First-principles data

- amorphous InGaZnO4, interstitial H (charge 0; as H on metal; nearest metals Zn at 1.8 Å, Zn at 2.4 Å, Ga at 2.4 Å, In at 2.5 Å and In at 2.9 Å): HSE06 (remark: not checked against measurements; a learned potential made the glass) E(q) − ½[E(q−1) + E(q+1)], positive when this form is never stable, hydride only at -1 2.16 eV